Relaxed structures from a DFT study of these cases, among others:
- the reaction HCl(g) → HCl(surface, split or whole) on a rearranged form of amorphous Si3N4 with NH2 and NH, after adsorbing 0.9 HCl per nm²
- the removal of one surface atom as NH3(g) on a rearranged form of amorphous Si3N4 with NH2 and NH, after adsorbing 0.9 HCl per nm²
- the reaction HCl(g) → HCl(surface, split or whole) on a rearranged form of amorphous Si3N4 with NH2 and NH, after adsorbing 1.7 HCl per nm²
- the removal of one surface atom as NH3(g) on a rearranged form of amorphous Si3N4 with NH2 and NH, after adsorbing 1.7 HCl per nm²
- the reaction HCl(g) → HCl(surface, split or whole) on a rearranged form of amorphous Si3N4 with NH2 and NH, after adsorbing 3.4 HCl per nm²
- the removal of one surface atom as NH3(g) on a rearranged form of amorphous Si3N4 with NH2 and NH, after adsorbing 3.4 HCl per nm²
- the reaction HCl(g) → HCl(surface, split or whole) on a rearranged form of amorphous Si3N4 with NH2 and NH, after adsorbing 5.2 HCl per nm²
- the removal of one surface atom as SiCl4(g) on a rearranged form of amorphous Si3N4 with NH2 and NH, after adsorbing 5.2 HCl per nm²

They can include metastable forms and reference structures, such as a clean host or a free molecule. Learned potentials proposed many of the starting structures, and made any amorphous part.

The starting surface (H28N46Si31), relaxed in r2SCAN+rVV10 with the first 39 atoms held:
105
Lattice="10.7284 0 0 0.5929 10.8538 0 0 0 29" pbc="T T F"
H 2.188 4.547 2
H 5.754 2.33 2.18
H 10.494 4.261 2.169
H 3.997 7.335 2.398
H 6.981 8.052 2.417
H 3.483 2.948 2.589
H 6.258 10.457 2.727
H 5.228 4.859 2.786
Si 1.007 4.577 2.898
H 1.956 8.568 3.009
H 10.335 1.802 3.179
N 3.734 6.919 3.282
Si 5.192 1.868 3.478
N 3.711 2.662 3.536
N 8.811 6.255 3.483
H 2.967 10.382 3.474
N 5.474 0.144 3.553
H 8.732 0.884 3.605
H 11.187 8.916 3.608
N 0.959 6.191 3.706
Si 7.428 7.49 3.714
N 8.138 0.096 3.828
Si 4.791 5.75 3.882
Si 2.231 7.385 3.867
N 10.335 8.554 4.019
N 1.193 3.546 4.276
Si 10.277 6.88 4.401
N 3.258 10.443 4.433
Si 10.619 2.415 4.501
N 6.178 6.616 4.522
Si 6.697 0.455 4.707
N 6.376 2.136 4.84
Si 2.889 3.427 4.774
Si 9.291 9.658 4.783
Si 8.696 4.95 4.914
N 7.897 8.588 4.904
N 9.094 3.269 4.985
N 3.942 4.813 5.137
N 2.371 7.853 5.543
Si 2.214 0.777 5.619
N 0.491 1.089 5.566
Si 3.504 9.25 5.628
Si 7.537 2.981 5.801
N 9.785 5.968 5.791
N 3.034 2.25 6.005
N 7.297 4.706 5.952
N 5.031 8.656 6.017
Si 6.705 8.972 6.099
Si 6.468 6.209 6.227
N 7.029 10.667 6.312
N 9.612 10.418 6.389
Si 3.979 5.043 6.843
N 3.31 10.51 6.816
Si 10.537 0.145 6.94
Si 1.996 7.008 7.097
N 8.069 2.092 7.206
N 7.086 7.632 7.157
Si 7.765 0.345 7.297
N 2.353 5.285 7.311
N 5.063 6.257 7.253
Si 9.995 5.685 7.451
Si 3.592 2.419 7.648
N 4.666 3.701 7.596
Si 4.738 7.925 7.62
H 5.311 1.025 7.67
N 0.951 9.576 7.715
N 10.518 4.053 7.774
N 0.41 6.931 7.771
N 3.07 7.946 8.129
Si 9.485 2.663 8.18
N 4.534 1.171 8.317
N 10.526 1.273 8.286
Si 4.193 10.63 8.305
H 5.233 3.878 8.412
Si 1.422 4.212 8.389
N 8.653 5.898 8.522
Si 10.752 8.399 8.546
N 2.187 2.67 8.618
Si 7.936 7.425 8.637
N 5.141 9.245 8.68
N 9.152 8.614 8.767
H 6.099 9.521 8.837
Si 2.16 9.264 8.909
N 7.375 0.048 8.969
H 8.395 5.069 9.058
Si 1.247 1.35 9.312
H 6.823 0.807 9.356
N 2.857 10.763 9.396
N 8.764 3.155 9.672
Si 8.309 9.521 9.946
N 1.246 4.797 10.016
N 1.009 8.59 9.973
H 8.154 2.484 10.12
H 0.769 5.685 10.113
N 7.254 8.122 10.079
H 9.418 3.512 10.358
H 6.309 8.082 10.424
H 2.102 4.826 10.556
H 1.208 7.859 10.639
N 0.766 1.668 10.93
H 0.71 2.648 11.18
N 8.846 10.079 11.446
H 9.551 10.806 11.452
H 1.323 1.177 11.615
H 9.008 9.416 12.188

The starting surface (H28N46Si31), relaxed in r2SCAN+rVV10 with the first 39 atoms held:
105
Lattice="10.7284 0 0 0.5929 10.8538 0 0 0 29" pbc="T T F"
H 2.188 4.547 2
H 5.754 2.33 2.18
H 10.494 4.261 2.169
H 3.997 7.335 2.398
H 6.981 8.052 2.417
H 3.483 2.948 2.589
H 6.258 10.457 2.727
H 5.228 4.859 2.786
Si 1.007 4.577 2.898
H 1.956 8.568 3.009
H 10.335 1.802 3.179
N 3.734 6.919 3.282
Si 5.192 1.868 3.478
N 3.711 2.662 3.536
N 8.811 6.255 3.483
H 2.967 10.382 3.474
N 5.474 0.144 3.553
H 8.732 0.884 3.605
H 11.187 8.916 3.608
N 0.959 6.191 3.706
Si 7.428 7.49 3.714
N 8.138 0.096 3.828
Si 4.791 5.75 3.882
Si 2.231 7.385 3.867
N 10.335 8.554 4.019
N 1.193 3.546 4.276
Si 10.277 6.88 4.401
N 3.258 10.443 4.433
Si 10.619 2.415 4.501
N 6.178 6.616 4.522
Si 6.697 0.455 4.707
N 6.376 2.136 4.84
Si 2.889 3.427 4.774
Si 9.291 9.658 4.783
Si 8.696 4.95 4.914
N 7.897 8.588 4.904
N 9.094 3.269 4.985
N 3.942 4.813 5.137
N 2.371 7.853 5.543
Si 2.26 0.794 5.615
N 0.538 1.135 5.559
Si 3.485 9.261 5.628
Si 7.495 3.029 5.838
N 9.802 5.96 5.789
N 7.272 4.739 5.891
N 3.076 2.26 5.996
N 4.979 8.624 5.998
Si 6.638 8.915 6.039
Si 6.424 6.198 6.217
N 7.1 10.53 6.343
N 9.642 10.52 6.316
Si 3.918 5.099 6.823
N 3.422 10.558 6.807
Si 10.523 0.267 6.896
Si 1.961 7.07 7.101
N 7.042 7.586 7.094
N 2.293 5.347 7.269
N 5.014 6.284 7.254
N 7.788 2.458 7.458
Si 10.04 5.742 7.452
Si 8.422 10.337 7.511
Si 3.654 2.448 7.619
N 4.636 3.792 7.591
Si 4.696 7.945 7.615
N 0.958 9.683 7.616
N 10.531 4.113 7.835
N 11.109 7.056 7.761
N 3.03 7.995 8.142
N 4.741 1.268 8.238
N 10.483 1.358 8.264
Si 9.434 2.773 8.274
Si 4.377 10.705 8.26
Si 1.471 4.263 8.399
Si 10.634 8.576 8.426
N 8.956 8.862 8.376
Si 6.448 1.774 8.541
H 5.086 4.024 8.47
N 8.73 6.024 8.517
Si 7.918 7.507 8.541
N 2.226 2.693 8.579
N 5.263 9.277 8.582
Si 2.142 9.368 8.84
N 7.383 0.389 8.899
Si 1.27 1.398 9.222
H 8.581 5.32 9.231
N 2.944 10.832 9.316
H 5.77 9.124 9.447
H 7.846 10.67 9.72
N 6.192 2.855 9.84
N 9.003 3.193 9.908
N 0.858 8.812 9.879
N 1.618 4.977 9.958
N 7.025 7.638 10.029
H 1.292 5.926 10.07
H 6.904 3.476 10.189
H 6.347 6.911 10.225
H 8.557 2.434 10.412
H 5.351 2.807 10.391
H 9.848 3.421 10.423
H 0.967 8.145 10.628
H 1.361 4.402 10.749
N 0.782 1.825 10.83
H 7.612 7.755 10.845
H 10.729 1.276 11.166
H 1.538 1.715 11.496

The surface at one coverage (ClH29N46Si31), relaxed in r2SCAN+rVV10 with the first 39 atoms held:
107
Lattice="10.7284 0 0 0.5929 10.8538 0 0 0 29" pbc="T T F"
H 2.188 4.547 2
H 5.754 2.33 2.18
H 10.494 4.261 2.169
H 3.997 7.335 2.398
H 6.981 8.052 2.417
H 3.483 2.948 2.589
H 6.258 10.457 2.727
H 5.228 4.859 2.786
Si 1.007 4.577 2.898
H 1.956 8.568 3.009
H 10.335 1.802 3.179
N 3.734 6.919 3.282
Si 5.192 1.868 3.478
N 3.711 2.662 3.536
N 8.811 6.255 3.483
H 2.967 10.382 3.474
N 5.474 0.144 3.553
H 8.732 0.884 3.605
H 11.187 8.916 3.608
N 0.959 6.191 3.706
Si 7.428 7.49 3.714
N 8.138 0.096 3.828
Si 4.791 5.75 3.882
Si 2.231 7.385 3.867
N 10.335 8.554 4.019
N 1.193 3.546 4.276
Si 10.277 6.88 4.401
N 3.258 10.443 4.433
Si 10.619 2.415 4.501
N 6.178 6.616 4.522
Si 6.697 0.455 4.707
N 6.376 2.136 4.84
Si 2.889 3.427 4.774
Si 9.291 9.658 4.783
Si 8.696 4.95 4.914
N 7.897 8.588 4.904
N 9.094 3.269 4.985
N 3.942 4.813 5.137
N 2.371 7.853 5.543
Si 2.073 0.794 5.539
N 0.406 1.12 5.474
Si 3.363 9.267 5.646
Si 7.545 3.017 5.841
N 9.821 5.964 5.782
N 7.263 4.732 5.881
N 2.992 2.182 5.98
Si 6.638 8.963 6.05
Si 6.427 6.194 6.212
N 4.926 8.876 6.175
N 9.794 10.331 6.359
N 7.195 10.55 6.38
Si 4.005 5.019 6.847
N 2.588 10.42 6.762
Si 10.702 0.105 6.956
Si 2.016 7.053 7.14
N 6.965 7.621 7.112
N 5.022 6.281 7.245
N 8.152 2.5 7.376
N 2.43 5.362 7.381
Si 10.126 5.737 7.427
H 5.316 0.656 7.538
N 4.715 3.621 7.48
Si 8.534 10.289 7.549
Si 3.663 2.301 7.578
Si 4.776 7.978 7.688
N 10.743 4.162 7.796
N 0.44 7.05 7.807
N 4.526 0.939 8.134
Si 9.78 2.772 8.124
N 3.056 8.065 8.1
N 0.086 1.386 8.155
H 5.274 3.744 8.327
Si 2.392 9.643 8.317
N 0.737 9.687 8.263
N 8.732 5.932 8.394
Si 1.605 4.273 8.48
Si 7.894 7.405 8.534
N 8.879 8.786 8.454
N 2.399 2.727 8.685
Si 10.533 8.385 8.727
N 7.589 0.425 8.912
N 5.307 9.1 8.941
Si 7.592 2.132 9
H 8.653 5.263 9.154
Si 1.417 1.423 9.319
Si 4.709 10.66 9.325
N 2.98 10.783 9.45
N 8.986 2.884 9.662
H 5.843 8.648 9.691
N 6.268 2.873 9.795
H 8.131 10.734 9.761
H 5.438 2.34 10.002
N 7.027 7.275 10.042
N 1.407 4.834 10.1
H 6.502 6.416 10.167
H 0.731 5.569 10.266
N 10.668 7.924 10.393
H 9.481 2.524 10.47
H 6.555 3.424 10.59
H 2.245 5 10.641
H 0.869 7.644 10.682
H 7.639 7.392 10.841
N 0.883 1.791 10.908
H 10.334 8.617 11.052
Cl 4.884 0.198 11.223
H 0.974 2.768 11.168
H 1.239 1.188 11.635

The surface at one coverage (ClH29N46Si31), relaxed in r2SCAN+rVV10 with the first 39 atoms held:
107
Lattice="10.7284 0 0 0.5929 10.8538 0 0 0 29" pbc="T T F"
H 2.188 4.547 2
H 5.754 2.33 2.18
H 10.494 4.261 2.169
H 3.997 7.335 2.398
H 6.981 8.052 2.417
H 3.483 2.948 2.589
H 6.258 10.457 2.727
H 5.228 4.859 2.786
Si 1.007 4.577 2.898
H 1.956 8.568 3.009
H 10.335 1.802 3.179
N 3.734 6.919 3.282
Si 5.192 1.868 3.478
N 3.711 2.662 3.536
N 8.811 6.255 3.483
H 2.967 10.382 3.474
N 5.474 0.144 3.553
H 8.732 0.884 3.605
H 11.187 8.916 3.608
N 0.959 6.191 3.706
Si 7.428 7.49 3.714
N 8.138 0.096 3.828
Si 4.791 5.75 3.882
Si 2.231 7.385 3.867
N 10.335 8.554 4.019
N 1.193 3.546 4.276
Si 10.277 6.88 4.401
N 3.258 10.443 4.433
Si 10.619 2.415 4.501
N 6.178 6.616 4.522
Si 6.697 0.455 4.707
N 6.376 2.136 4.84
Si 2.889 3.427 4.774
Si 9.291 9.658 4.783
Si 8.696 4.95 4.914
N 7.897 8.588 4.904
N 9.094 3.269 4.985
N 3.942 4.813 5.137
N 2.371 7.853 5.543
Si 2.186 0.758 5.643
N 0.466 1.104 5.578
Si 3.498 9.249 5.633
Si 7.525 2.992 5.792
N 9.793 5.954 5.793
N 7.303 4.712 5.943
N 3.019 2.224 6.013
N 4.996 8.623 6.091
Si 6.686 8.968 6.115
Si 6.496 6.214 6.238
N 6.975 10.674 6.309
N 9.545 10.462 6.394
Si 3.99 4.995 6.831
N 3.229 10.458 6.85
Si 10.454 0.217 6.936
Si 1.961 6.894 6.951
N 2.288 5.172 7.067
N 8.013 2.133 7.213
N 7.115 7.659 7.177
Si 7.7 0.385 7.296
N 5.108 6.192 7.264
Si 9.998 5.718 7.471
H 5.103 0.81 7.643
N 4.623 3.652 7.634
N 0.907 9.629 7.615
Si 3.543 2.37 7.683
N 0.427 6.968 7.696
Si 4.672 7.825 7.67
H 1.894 9.633 7.778
N 10.517 4.108 7.899
Si 9.407 2.735 8.209
N 3.011 7.545 8.17
N 4.388 1.045 8.342
N 10.418 1.329 8.303
H 5.197 3.85 8.44
Si 1.48 4.306 8.361
Si 3.953 10.536 8.437
N 8.658 5.947 8.518
N 2.14 2.726 8.639
Si 8.016 7.495 8.64
Si 10.921 8.435 8.572
N 4.92 9.139 8.787
N 9.295 8.649 8.87
N 7.332 0.065 8.962
H 5.871 9.444 8.956
H 8.428 5.146 9.105
H 6.645 0.732 9.306
Si 1.119 1.502 9.317
N 2.113 0.111 9.543
N 8.591 3.222 9.65
N 1.857 5.354 9.71
Si 2.368 7.019 9.705
H 7.787 2.681 9.932
Si 8.329 9.567 9.943
N 1.158 8.206 10.022
H 2.238 10.175 9.99
N 7.283 8.178 10.053
H 9.185 3.438 10.44
H 6.333 8.104 10.384
H 1.858 4.923 10.626
N 0.516 2.121 10.818
H 0.666 8.182 10.905
H 10.458 1.618 11.206
Cl 3.764 7.1 11.241
H 1.223 2.214 11.536
N 8.818 10.127 11.463
H 8.467 0.231 11.641
H 8.759 9.568 12.297

The surface at one coverage (Cl2H30N46Si31), relaxed in r2SCAN+rVV10 with the first 39 atoms held:
109
Lattice="10.7284 0 0 0.5929 10.8538 0 0 0 29" pbc="T T F"
H 2.188 4.547 2
H 5.754 2.33 2.18
H 10.494 4.261 2.169
H 3.997 7.335 2.398
H 6.981 8.052 2.417
H 3.483 2.948 2.589
H 6.258 10.457 2.727
H 5.228 4.859 2.786
Si 1.007 4.577 2.898
H 1.956 8.568 3.009
H 10.335 1.802 3.179
N 3.734 6.919 3.282
Si 5.192 1.868 3.478
N 3.711 2.662 3.536
N 8.811 6.255 3.483
H 2.967 10.382 3.474
N 5.474 0.144 3.553
H 8.732 0.884 3.605
H 11.187 8.916 3.608
N 0.959 6.191 3.706
Si 7.428 7.49 3.714
N 8.138 0.096 3.828
Si 4.791 5.75 3.882
Si 2.231 7.385 3.867
N 10.335 8.554 4.019
N 1.193 3.546 4.276
Si 10.277 6.88 4.401
N 3.258 10.443 4.433
Si 10.619 2.415 4.501
N 6.178 6.616 4.522
Si 6.697 0.455 4.707
N 6.376 2.136 4.84
Si 2.889 3.427 4.774
Si 9.291 9.658 4.783
Si 8.696 4.95 4.914
N 7.897 8.588 4.904
N 9.094 3.269 4.985
N 3.942 4.813 5.137
N 2.371 7.853 5.543
Si 2.174 0.755 5.635
N 0.459 1.085 5.557
Si 3.485 9.249 5.659
Si 7.519 2.998 5.776
N 9.801 5.968 5.78
N 7.304 4.718 5.932
N 3.033 2.207 5.993
N 5.024 8.678 6.092
Si 6.704 9.003 6.121
Si 6.499 6.217 6.235
N 6.984 10.698 6.319
N 9.549 10.449 6.384
Si 4.025 4.982 6.844
Si 10.467 0.189 6.932
N 3.142 10.458 6.879
Si 2.003 6.911 7.012
N 8.006 2.142 7.187
N 2.349 5.196 7.175
N 7.09 7.714 7.24
Si 7.724 0.402 7.273
N 5.126 6.197 7.255
Si 10.025 5.679 7.428
N 4.656 3.608 7.615
Si 3.559 2.329 7.659
Si 4.781 7.872 7.662
H 1.806 9.45 7.716
N 0.807 9.565 7.665
N 10.518 4.062 7.781
N 0.455 6.893 7.779
H 5.076 0.698 7.87
N 3.093 7.743 8.014
N 10.437 1.349 8.242
Si 9.405 2.724 8.153
Si 1.443 4.231 8.325
N 4.279 1.001 8.436
H 5.246 3.787 8.415
N 8.675 5.895 8.429
Si 3.825 10.486 8.505
N 2.141 2.68 8.563
Si 10.868 8.334 8.626
Si 8.002 7.404 8.683
N 4.914 9.165 8.846
N 7.489 0.067 8.944
H 2.869 7.772 9.005
H 8.469 5.107 9.05
N 9.232 8.525 9.134
H 5.815 9.519 9.15
Si 1.097 1.53 9.305
H 6.896 0.771 9.374
N 1.889 0.005 9.598
N 8.631 3.224 9.613
H 7.8 2.718 9.883
N 1.47 4.921 9.923
H 1.3 5.916 9.969
N 1.165 8.314 10.055
Si 8.976 9.978 10.079
Cl 6.744 7.122 10.31
H 9.228 3.339 10.423
H 2.339 4.73 10.411
Si 1.393 9.918 10.588
N 10.513 10.536 10.665
N 0.597 2.181 10.839
H 0.837 7.722 10.811
H 0.725 3.192 10.886
H 9.849 0.641 11.005
H 7.025 9.68 11.427
N 7.989 9.972 11.464
H 1.082 1.777 11.633
H 8.405 9.71 12.344
Cl 2.19 9.894 12.5

The surface at one coverage (Cl2H30N46Si31), relaxed in r2SCAN+rVV10 with the first 39 atoms held:
109
Lattice="10.7284 0 0 0.5929 10.8538 0 0 0 29" pbc="T T F"
H 2.188 4.547 2
H 5.754 2.33 2.18
H 10.494 4.261 2.169
H 3.997 7.335 2.398
H 6.981 8.052 2.417
H 3.483 2.948 2.589
H 6.258 10.457 2.727
H 5.228 4.859 2.786
Si 1.007 4.577 2.898
H 1.956 8.568 3.009
H 10.335 1.802 3.179
N 3.734 6.919 3.282
Si 5.192 1.868 3.478
N 3.711 2.662 3.536
N 8.811 6.255 3.483
H 2.967 10.382 3.474
N 5.474 0.144 3.553
H 8.732 0.884 3.605
H 11.187 8.916 3.608
N 0.959 6.191 3.706
Si 7.428 7.49 3.714
N 8.138 0.096 3.828
Si 4.791 5.75 3.882
Si 2.231 7.385 3.867
N 10.335 8.554 4.019
N 1.193 3.546 4.276
Si 10.277 6.88 4.401
N 3.258 10.443 4.433
Si 10.619 2.415 4.501
N 6.178 6.616 4.522
Si 6.697 0.455 4.707
N 6.376 2.136 4.84
Si 2.889 3.427 4.774
Si 9.291 9.658 4.783
Si 8.696 4.95 4.914
N 7.897 8.588 4.904
N 9.094 3.269 4.985
N 3.942 4.813 5.137
N 2.371 7.853 5.543
Si 2.049 0.785 5.549
N 0.384 1.11 5.499
Si 3.406 9.257 5.657
Si 7.564 2.967 5.8
N 9.838 5.94 5.766
N 7.287 4.7 5.935
N 2.992 2.174 5.97
Si 6.481 6.208 6.226
Si 6.737 8.992 6.158
N 4.986 8.895 6.264
N 7.144 10.668 6.322
N 9.734 10.278 6.404
N 2.539 10.381 6.766
Si 4.038 5.012 6.856
Si 11.288 10.829 6.977
Si 2.021 6.984 7.124
N 8.201 2.053 7.155
N 5.061 6.3 7.224
N 7.145 7.623 7.182
Si 7.92 0.315 7.271
H 5.233 0.578 7.413
N 2.435 5.288 7.366
Si 10.131 5.597 7.391
N 4.716 3.604 7.528
Si 3.657 2.271 7.57
N 10.688 3.981 7.691
N 0.447 6.897 7.819
Si 4.773 7.967 7.763
N 4.494 0.883 8.055
Si 9.652 2.601 8.104
N 3.06 8 8.11
N 10.711 1.232 8.23
N 0.717 9.515 8.247
Si 2.373 9.568 8.326
H 5.281 3.746 8.356
Si 1.54 4.159 8.419
N 8.749 5.728 8.363
N 2.348 2.626 8.641
Si 7.955 7.175 8.641
N 7.608 0.058 8.938
H 8.518 4.921 8.942
Si 10.741 8.142 8.936
N 5.298 9.092 9.034
N 9.047 8.341 9.233
H 7.168 0.898 9.304
Si 1.378 1.337 9.311
Si 4.686 10.686 9.312
N 2.957 10.715 9.44
N 8.99 3.09 9.626
H 5.861 8.784 9.828
N 1.303 4.68 10.045
Cl 6.605 6.474 10.113
Si 8.65 9.771 10.138
H 8.488 2.403 10.172
H 9.644 3.579 10.226
H 0.872 5.582 10.236
H 1.748 7.546 10.409
N 0.748 7.706 10.444
H 2.107 4.564 10.649
H 9.998 0.253 10.828
N 0.891 1.62 10.934
Cl 4.734 0.668 11.113
N 9.882 10.434 11.098
H 0.683 2.583 11.17
H 0.544 8.348 11.199
N 7.417 9.251 11.214
H 1.547 1.242 11.607
H 7.499 8.319 11.591
H 7.043 9.888 11.898
H 9.89 10.262 12.09

The surface at one coverage (Cl4H32N46Si31), relaxed in r2SCAN+rVV10 with the first 39 atoms held:
113
Lattice="10.7284 0 0 0.5929 10.8538 0 0 0 29" pbc="T T F"
H 2.188 4.547 2
H 5.754 2.33 2.18
H 10.494 4.261 2.169
H 3.997 7.335 2.398
H 6.981 8.052 2.417
H 3.483 2.948 2.589
H 6.258 10.457 2.727
H 5.228 4.859 2.786
Si 1.007 4.577 2.898
H 1.956 8.568 3.009
H 10.335 1.802 3.179
N 3.734 6.919 3.282
Si 5.192 1.868 3.478
N 3.711 2.662 3.536
N 8.811 6.255 3.483
H 2.967 10.382 3.474
N 5.474 0.144 3.553
H 8.732 0.884 3.605
H 11.187 8.916 3.608
N 0.959 6.191 3.706
Si 7.428 7.49 3.714
N 8.138 0.096 3.828
Si 4.791 5.75 3.882
Si 2.231 7.385 3.867
N 10.335 8.554 4.019
N 1.193 3.546 4.276
Si 10.277 6.88 4.401
N 3.258 10.443 4.433
Si 10.619 2.415 4.501
N 6.178 6.616 4.522
Si 6.697 0.455 4.707
N 6.376 2.136 4.84
Si 2.889 3.427 4.774
Si 9.291 9.658 4.783
Si 8.696 4.95 4.914
N 7.897 8.588 4.904
N 9.094 3.269 4.985
N 3.942 4.813 5.137
N 2.371 7.853 5.543
Si 2.053 0.781 5.513
N 0.388 1.186 5.481
Si 7.567 2.959 5.807
N 9.864 5.914 5.78
Si 3.302 9.304 5.757
N 3.002 2.158 5.924
N 7.294 4.694 5.946
Si 6.469 6.202 6.225
Si 6.703 8.965 6.152
N 4.935 8.924 6.289
N 7.203 10.63 6.303
N 9.85 10.217 6.465
N 2.336 10.411 6.734
Si 0.073 0.113 6.812
Si 4.026 4.997 6.854
N 7.144 7.596 7.147
N 8.214 2.002 7.151
N 5.042 6.293 7.217
Si 1.98 6.997 7.153
Si 7.958 0.252 7.279
H 5.252 0.523 7.307
N 2.39 5.263 7.325
Si 10.103 5.574 7.42
Si 3.69 2.228 7.5
N 4.697 3.594 7.535
N 10.652 3.928 7.804
Si 4.723 7.955 7.75
N 4.494 0.817 7.928
N 0.413 6.882 7.899
Si 9.603 2.51 8.172
N 3.029 7.929 8.162
N 10.651 1.088 8.269
Si 1.579 4.055 8.301
N 8.737 5.747 8.412
N 2.326 2.509 8.526
H 4.974 3.785 8.514
Si 7.804 7.151 8.696
N 8.081 10.848 8.918
H 8.507 4.949 8.993
N 5.272 9.064 9.015
Si 1.404 1.216 9.223
Si 4.719 10.686 9.239
H 7.037 0.836 9.264
Si 10.568 7.733 9.294
N 8.943 8.319 9.278
Si 2.529 9.013 9.424
N 0.849 9.081 9.402
N 3.008 10.661 9.432
N 8.851 2.849 9.682
H 7.849 2.889 9.806
H 6.018 5.953 9.822
H 5.604 8.582 9.847
N 6.654 6.752 9.874
N 1.672 4.633 10.019
Si 8.569 9.756 10.123
H 11.193 9.775 10.055
H 2.693 4.726 10.282
H 1.12 5.49 10.28
H 9.353 3.265 10.45
H 1.309 3.856 10.588
Cl 4.693 4.378 10.62
H 9.197 0.722 10.731
N 10.751 6.765 10.742
N 0.955 1.846 10.788
H 6.83 6.97 10.842
Cl 4.84 0.731 10.954
N 9.793 10.596 11.006
H 9.897 6.408 11.15
Cl 3.126 8.157 11.244
H 0.294 1.275 11.299
H 1.79 1.905 11.369
H 0.581 7.209 11.463
Cl 7.35 9.178 11.717
H 9.775 10.503 12.012

The surface at one coverage (Cl4H32N46Si31), relaxed in r2SCAN+rVV10 with the first 39 atoms held:
113
Lattice="10.7284 0 0 0.5929 10.8538 0 0 0 29" pbc="T T F"
H 2.188 4.547 2
H 5.754 2.33 2.18
H 10.494 4.261 2.169
H 3.997 7.335 2.398
H 6.981 8.052 2.417
H 3.483 2.948 2.589
H 6.258 10.457 2.727
H 5.228 4.859 2.786
Si 1.007 4.577 2.898
H 1.956 8.568 3.009
H 10.335 1.802 3.179
N 3.734 6.919 3.282
Si 5.192 1.868 3.478
N 3.711 2.662 3.536
N 8.811 6.255 3.483
H 2.967 10.382 3.474
N 5.474 0.144 3.553
H 8.732 0.884 3.605
H 11.187 8.916 3.608
N 0.959 6.191 3.706
Si 7.428 7.49 3.714
N 8.138 0.096 3.828
Si 4.791 5.75 3.882
Si 2.231 7.385 3.867
N 10.335 8.554 4.019
N 1.193 3.546 4.276
Si 10.277 6.88 4.401
N 3.258 10.443 4.433
Si 10.619 2.415 4.501
N 6.178 6.616 4.522
Si 6.697 0.455 4.707
N 6.376 2.136 4.84
Si 2.889 3.427 4.774
Si 9.291 9.658 4.783
Si 8.696 4.95 4.914
N 7.897 8.588 4.904
N 9.094 3.269 4.985
N 3.942 4.813 5.137
N 2.371 7.853 5.543
Si 2.054 0.783 5.514
N 0.391 1.172 5.459
Si 7.575 2.948 5.804
N 9.865 5.912 5.776
Si 3.301 9.306 5.754
N 2.989 2.173 5.945
N 7.289 4.688 5.945
Si 6.462 6.194 6.215
Si 6.703 8.972 6.152
N 4.935 8.926 6.29
N 7.21 10.629 6.308
N 9.86 10.203 6.455
N 2.344 10.412 6.734
Si 0.076 0.114 6.804
Si 4.011 5.016 6.849
N 8.225 1.984 7.125
N 7.142 7.585 7.143
N 5.03 6.305 7.195
Si 1.972 7.007 7.158
Si 7.98 0.24 7.289
H 5.266 0.562 7.292
N 2.388 5.267 7.345
Si 10.121 5.577 7.416
Si 3.66 2.231 7.529
N 4.662 3.61 7.551
N 10.669 3.936 7.802
Si 4.714 7.96 7.75
N 4.516 0.845 7.93
N 0.406 6.906 7.89
N 10.662 1.103 8.235
Si 9.606 2.517 8.161
N 3.026 7.933 8.173
Si 1.573 4.056 8.334
H 5.258 3.739 8.359
N 8.751 5.713 8.401
N 2.318 2.511 8.586
Si 7.864 7.127 8.637
H 8.505 4.88 8.942
N 8.158 10.84 8.932
N 5.304 9.057 9
Si 4.741 10.677 9.211
H 7.06 0.806 9.253
Si 1.377 1.179 9.266
Si 10.57 7.75 9.308
N 8.927 8.285 9.278
Si 2.526 9.02 9.437
N 0.844 9.114 9.407
N 3.043 10.654 9.425
N 8.837 3 9.6
H 5.771 8.731 9.85
H 8.094 2.427 9.972
N 1.66 4.709 10.033
Cl 6.486 6.364 10.038
H 11.209 9.76 10.112
H 1.209 5.675 10.215
Si 8.499 9.709 10.184
H 9.345 3.417 10.391
H 2.628 4.74 10.351
H 1.122 4.156 10.748
N 10.859 6.807 10.722
Cl 4.897 0.755 10.929
N 0.835 1.419 10.859
H 9.673 0.36 10.964
H 10.211 6.119 11.104
H 0.26 2.195 11.195
N 7.254 9.144 11.22
N 9.66 10.432 11.19
Cl 3.156 8.173 11.25
H 0.593 7.283 11.486
H 7.326 8.19 11.539
H 1.514 1.194 11.575
H 6.897 9.741 11.949
Cl 10.306 4.032 12.206
H 9.716 10.193 12.167
